Compound, System, Theory, Remark, A_iso(¹⁷⁷Hf) [MHz], b(¹⁷⁷Hf) in A∥ = a + 2b [MHz]
monoclinic hafnium dioxide, "F–N defect pair (F(O)–N(O)), charge +1, spin 1/2, on the O site with 3 Hf at a mean 2.08 Å and the O site with 3 Hf at a mean 2.08 Å, about C1 symmetry, nucleus: Hf with 6 O at 2.03 to 2.24 Å and 1 N at 2.18 Å, 2.18 Å from the atom with the most spin", DFT-HSE06, this charge is never the stable one; the isotropic part lacks core polarization, -19.3, -0.55